With r2SCAN+rVV10 shifted to the HSE06 gap, we obtain for RbMnAlTe3 [Cmcm] a calculated onset–gap separation (E<sub>onset</sub> − E<sub>gap</sub>) of 1.27 eV, a threshold energy for direct absorption of 10 per micrometer of 2.99 eV, an optical absorption coefficient for vertical transitions at a wavelength of 589 nm of 0.081 per μm and a photovoltaic efficiency limit of a 0.5 μm film from direct optical transitions of 6.6 %.
With r2SCAN+rVV10 shifted to the HSE06 gap, we obtain for cesium actinium vanadium sulfide (Cs<sub>3</sub>AcV<sub>2</sub>S<sub>8</sub>) [P-3m1] a calculated onset–gap separation (E<sub>onset</sub> − E<sub>gap</sub>) of 0.07 eV, a threshold energy for direct absorption of 10 per micrometer of 2.59 eV, an optical absorption coefficient for vertical transitions at a wavelength of 589 nm of 0.00 per μm and a photovoltaic efficiency limit of a 0.5 μm film from direct optical transitions of 15.0 %.